Simulation summary

Compound	Space group	Functional	Result
cubic intermetallic WFe3	Fm-3m	DFT-HSE06	calculated band gap 0.00 eV
La2PtZn	P21/m	DFT-r2SCAN	calculated band gap 0.00 eV
triclinic YFe2O4 (yttrium iron oxide)	P-1	r2SCAN+U	net moment 0.00 μB/atom
orthorhombic Fe3Ni3Si2 (iron nickel silicide)	Pmmm	DFT-r2SCAN	elastic constant (C44) 103 GPa; elastic constant (C55) 148 GPa; elastic constant (C66) 79.7 GPa